Simulation summary

We ran r2SCAN-L on Au3Cu5 in Cmmm and found that its volume is 14.2 Å³/atom.